Simulation summary

Task: estimate the rev-vdW-DF2//r2SCAN+rVV10 result for the reaction 1/2 F2(g) → F(surface) on initially bare CoSi2(111), ending in a Si-Co-Si trilayer, after adsorbing 16.4 F per nm² (surface unit cell of 1.10 nm²) (remark: not checked against measurements; a rebuilt layer, which a real surface needn't reach; r2SCAN+rVV10's magnetism here may be an artefact).
Answer: avg. reaction energy, zero to current coverage -3.92 eV and mean differential reaction energy over the coverage step from 12.8 per nm² to this coverage -3.63 eV

Task: estimate the r2SCAN+rVV10 result for the reaction NH2(surface) + HF(g) → F(surface) + NH3(g) on reorganized amorphous Si₃N₄ surface with NH₂ and NH terminations after displacement of 1.7 NH₂ nm⁻² by F (surface unit cell of 1.16 nm²) (remark: not checked against measurements; its edge-sharing tetrahedra may be unusually reactive; one patch of a glass that a learned potential made).
Answer: avg. reaction energy, zero to current coverage -1.04 eV and mean differential reaction energy over the coverage step from 0.9 per nm² to this coverage -0.98 eV

Task: estimate the r2SCAN+rVV10 result for the reaction H(surface) + 1/2 Cl2(g) → Cl(surface) + 1/2 H2(g) on Si(111), H-capped at every top Si atom, with Cl in place of 7.8 H per nm² (surface unit cell of 1.15 nm²) (remark: this method missed its lab check on metals).
Answer: avg. reaction energy, zero to current coverage -1.77 eV

Q: What does RPBE//r2SCAN+rVV10 give for the reaction HF(g) → F(surface) + 1/2 H2(g) on initially bare Cu(110), after adsorbing 8.4 F per nm² (0.72 nm² cell) (remark: r2SCAN+rVV10 missed its lab check)?
A: The avg. reaction energy, zero to current coverage is 0.09 eV.

Q: What does rev-vdW-DF2//r2SCAN+rVV10 give for the reaction 1/2 O2(g) → O(surface) on H-passivated Si₀.₅Ge₀.₅(100)-2×1 (1 H/dimer atom) at an added O coverage of 1.6 atoms nm⁻² (surface unit cell of 1.23 nm²) (remark: r2SCAN+rVV10 missed its lab check on metals; a rebuilt layer, which a real surface needn't reach; one random arrangement of the alloy)?
A: The avg. reaction energy, zero to current coverage is -3.50 eV and the mean differential reaction energy over the coverage step from 0.8 per nm² to this coverage is -3.54 eV.

Task: estimate the HSE06//r2SCAN+rVV10 result for the reaction S(surface) + HF(g) + 1/2 H2(g) → F(surface) + H2S(g) on monolayer MoS₂ with 8.6 S per nm² replaced by F (surface unit cell of 1.40 nm²) (remark: not checked against measurements; a rebuilt layer, which a real surface needn't reach).
Answer: avg. reaction energy, zero to current coverage 1.44 eV and mean differential reaction energy over the coverage step from 5.7 per nm² to this coverage 0.99 eV

Task: estimate the r2SCAN+rVV10 result for the reaction H(g) → H(surface) on H-adsorbed AlN(101̄0) (θ = 19.4 H/nm², initially adsorbate-free surface) (surface unit cell of 0.93 nm²) (remark: not checked against measurements; a rebuilt layer, which a real surface needn't reach).
Answer: avg. reaction energy, zero to current coverage -2.73 eV

Task: estimate the r2SCAN+rVV10 result for the reaction HF(g) → HF(surface, split or whole) on initially unpassivated, dimerized germanium (100) in the buckled p(2×2) structure, after taking up 0.8 HF per nm² by adsorption (surface unit cell of 1.28 nm²) (remark: this method missed its lab check on metals).
Answer: avg. reaction energy, zero to current coverage -1.65 eV